First-principles data

With r2SCAN+rVV10, we obtain for Sc₂GeSb₂Te₇ (P-3m1) (remark: without LO-TO splitting) a highest optical phonon frequency at Γ of 241 cm⁻¹. With rVV10, we obtain for HfV3S3Se5 (P3m1) (on the lattice of HfSn3S3Se5) (remark: without LO-TO splitting) a highest optical phonon frequency at Γ of 273 cm⁻¹. Calculations on NaIrSSe (R3m) with DFT (PBEsol) (remark: without LO-TO splitting) yield a highest optical phonon frequency at Γ of 350 cm⁻¹. Calculations on Ba₂Au (P-3m1) with DFT (r2SCAN) (remark: without LO-TO splitting) yield a highest optical phonon frequency at Γ of 85 cm⁻¹. Calculations on NaIn₂I₃ (Immm) ((010) plane strained biaxially by -3%) with DFT (r2SCAN) (remark: without LO-TO splitting) yield a highest optical phonon frequency at Γ of 155 cm⁻¹. With DFT (r2SCAN), we obtain for half-Heusler TaIrGe ((110) plane strained biaxially by -2%) (remark: without LO-TO splitting) a highest optical phonon frequency at Γ of 225 cm⁻¹. Calculations on Sn2HfO4 (P42/mbc) with DFT (r2SCAN) (remark: without LO-TO splitting) yield a highest optical phonon frequency at Γ of 661 cm⁻¹. Calculations on Y₂ZnPt₃ (R-3m) (lattice fixed to that of Y₂ZnNi₃) with PET-OMat-S (machine-learned potential) (remark: without LO-TO splitting) yield a highest optical phonon frequency at Γ of 322 cm⁻¹. Calculations on TiMo₂Sn (Ama2) with SevenNet-0 (machine-learned potential) (remark: without LO-TO splitting) yield a highest optical phonon frequency at Γ of 248 cm⁻¹. With DFT (PBEsol), we obtain for Be₂Cd₃STe₄ (R3m) (remark: without LO-TO splitting) a highest optical phonon frequency at Γ of 502 cm⁻¹. With MACE-MPA-0 (machine-learned potential), we obtain for NbAuAl (I4mm) (remark: without LO-TO splitting) a highest optical phonon frequency at Γ of 302 cm⁻¹. Calculations on LiScI₄ (P2/m) with PET-OMAD-S+D3(BJ) (machine-learned potential) (remark: without LO-TO splitting) yield a highest optical phonon frequency at Γ of 292 cm⁻¹.